Calculated properties

When a Zn atom (bonded to 4 O at 1.91 to 1.97 Å) in amorphous InGaZnO_x (In/Ga/Zn molar ratio 5/1/6) (pristine, quenched model 5) is calculated with r2SCAN with semicore states (remark: such values missed their lab check; a learned potential made the glass), the ⁶⁷Zn quadrupolar coupling constant C_Q is 12.8 MHz.